Calculated properties

formula	case	method	remark	result
clean W(110)	reaction HfCp2Cl2 → Hf(C5H5)2Cl* + Cl* (HfCp2Cl2 = dichlorobis(cyclopentadienyl)hafnium) at a full inhibitor layer of (dimethylamino)trimethylsilane (bound by SiMe3(NMe2) → SiC5H14N* + ½ H2; 2.0 per nm²), surface cell area 1.48 nm², p = 10 Pa	transition-state theory on rev-vdW-DF2//r2SCAN+rVV10	not checked against measurements; a product has no bond to the surface, and might desorb; its electronic state is in doubt; the inhibitors move aside, over an unknown barrier; the product can fall back, so it assumes a further step that takes 1 s; with estimated vibrations	log10 of the net rate per site in s⁻¹, ignoring competing reactions (150 °C) -14.7; log10 of the net rate per site in s⁻¹, ignoring competing reactions (250 °C) -14.7; log10 of the net rate per site in s⁻¹, ignoring competing reactions (350 °C) -14.7
bare Ru(0001)	reaction Ta(NtBu)(NMe2)3 → Ta(NtBu)(NMe2)2* + NMe2* (Ta(NtBu)(NMe2)3 = (tert-butylimido)tris(dimethylamido)tantalum) at a full inhibitor layer of (dimethylamino)trimethylsilane (bound by SiMe3(NMe2) → SiC5H14N* + ½ H2; 1.9 per nm²), less one molecule per cell,, 1.57 nm² cell, gas at 10 Pa	transition-state theory on optB88-vdW//r2SCAN+rVV10	not checked against measurements; an unconfirmed saddle; the product can fall back, so it assumes a further step that takes 1 s; with estimated vibrations	log10 of the net rate per site in s⁻¹, ignoring competing reactions (150 °C) -1.4; log10 of the net rate per site in s⁻¹, ignoring competing reactions (250 °C) -1.3; log10 of the net rate per site in s⁻¹, ignoring competing reactions (350 °C) -3.9
a-Al2O3 slab with 7.2 surface OH per nm²	reaction GaMe3 → GaMe2* + Me* (GaMe3 = trimethylgallium), surface cell area 1.11 nm², p = 10 Pa	transition-state theory on r2SCAN+rVV10	this method missed its lab check on sticking probabilities; includes a surface proton's move; one patch of a glass that a learned potential made; other bonds change too; the product can fall back, so it assumes a further step that takes 1 s; the slab has a lower form; with estimated vibrations	log10 of the net rate per site in s⁻¹, ignoring competing reactions (150 °C) -7.2; log10 of the net rate per site in s⁻¹, ignoring competing reactions (250 °C) -8.1; log10 of the net rate per site in s⁻¹, ignoring competing reactions (350 °C) -9.1; log10 of the net rate per site in s⁻¹, ignoring competing reactions (450 °C) -9.8
a-InGaZnO4 slab with 6.9 surface OH per nm²	reaction O-H* + Ru(EtCp)2 → O-Ru(EtCp)* + EtCpH (Ru(EtCp)2 = bis(ethylcyclopentadienyl)ruthenium) at a full inhibitor layer of (dimethylamino)trimethylsilane (bound by SiMe3(NMe2) + H* → SiC3H9* + C2H7N; 3.4 per nm²), less one molecule per cell,, surface cell area 1.16 nm², p = 10 Pa	transition-state theory on rev-vdW-DF2//r2SCAN+rVV10	not checked against measurements; one patch of a glass that a learned potential made; the slab has a lower form; with estimated vibrations	log10 of the net rate per site in s⁻¹, ignoring competing reactions (150 °C) -44.1; log10 of the net rate per site in s⁻¹, ignoring competing reactions (250 °C) -36.0; log10 of the net rate per site in s⁻¹, ignoring competing reactions (350 °C) -30.5